crystal & system & theory & remark & ¹⁷O quadrupolar coupling constant C_Q [MHz] & η$_{Q}$ \\
\hline
glassy InGaZnO$_{4}$ & O atom (neighbours Ga at 1.85 Å (which has 4 O), Zn at 2.05 Å (4 O), Zn at 2.13 Å (5 O), In at 2.15 Å (5 O); 3.01 Å from the defect) at an O vacancy (charge 0; the missing O was bonded to 1 In, 1 Ga and 1 Zn; nearest metals Ga at 1.8 Å, In at 2.1 Å, Zn at 2.4 Å, Ga at 2.8 Å and Ga at 3.2 Å) & LAK on r2SCAN geometries & such values missed their lab check; a learned potential made the glass; it may ionize in a larger cell & -2.82 & 0.27 \\